First-principles data

* trigonal intermetallic NiCu in P-3m1: PBE magnetization M 0.22 μB per atom
* MnCrRhCo in P4/nmm, 1 + 1 superlattice: rSCAN magnetization M 1.82 μB per atom